{"compound": "La3Si2N3O4", "space_group": "I-4m2", "system": "neutral N interstitial, 60-atom cell, from the pure elements", "method": "HSE06 hybrid DFT", "remark": "doubtful: it includes the strain energy of another functional's geometry", "energy of formation [eV]": 2.30}
{"compound": "L21 TaCo2Al", "system": "W atom occupying an Al lattice site, sublattice concentration 1/8", "method": "PBEsol+DMFT", "largest local d moment surviving at long times in the paramagnet [μB]": 0.722, "maximum short-time (τ = 0) d-shell moment [μB]": 1.521}
{"compound": "Ca2PdAu", "system": "thin (110)-oriented layer, thickness ≈ 10 Å, Mg substituted for the outermost Ca", "method": "HSE12", "remark": "doubtful", "vacuum work function [eV]": 3.61}
{"compound": "Cd2Zn5Te7", "space_group": "P1, #1", "system": "Cu atom occupying a Zn lattice site (site 2 of 5), sublattice concentration 1/10", "method": "DFT (PBEsol)", "substitution energy E_sub [eV]": 1.07}
{"compound": "La2Sb", "space_group": "Pnma", "system": "(010) surface, 10.1 Å film", "method": "HSE06 hybrid DFT", "remark": "doubtful: it includes the strain energy of another functional's geometry", "E_surf [J m⁻²]": 0.79}
{"compound": "SrCu4Ga4", "space_group": "I4/m, #87", "system": "(100)-oriented surface, 8.3 Å thick layer", "method": "HISS", "remark": "doubtful: it includes the strain energy of another functional's geometry", "E_surf [J m⁻²]": 1.03}
{"compound": "BaAu3Ga2", "space_group": "P6/mmm", "system": "neutral H interstitial, 36-atom cell", "method": "r²SCAN+SOC", "D(E) averaged from about 0.4 eV below to about 0.4 eV above E_F [states/eV per atom]": 0.387}
{"compound": "GaAl2As3", "space_group": "Pmn21, #31", "system": "(100)-oriented surface, 6.0 Å thick layer", "method": "HSE06 hybrid DFT", "calculated E_g (direct) [eV]": 1.294}
{"compound": "magnesium cyanamide", "space_group": "R-3m, #166", "system": "Cr atom occupying a Mg lattice site, sublattice concentration 1/16", "method": "SCAN", "total magnetization of the cell [μB]": 2, "maximum site-projected spin moment [μB]": 1.914}
{"compound": "Ta5Nb4Pt", "system": "thin (110)-oriented layer, slab thickness ca. 9 Å, Miller indices {110} in the underlying cubic lattice, V substitution at the outermost Nb positions", "method": "BEEF-vdW", "D(E) averaged from about 0.2 eV below to about 0.2 eV above E_F [states/eV per atom]": 1.227}
{"compound": "Ti4Ga5Sn", "space_group": "P4/m", "system": "Ge substituting for Ga (next to 5 Ga, 1 Sn and 6 Ti), 1 in 15", "method": "SOGGA11", "remark": "doubtful: it includes the strain energy of another functional's geometry", "substitution energy E_sub [eV]": -0.15}
{"compound": "Zn2Hg2S3Se", "space_group": "Pm, #6", "method": "optB86b-vdW", "remark": "doubtful: it includes the strain energy of another functional's geometry", "ΔH_f [eV per atom]": -0.49}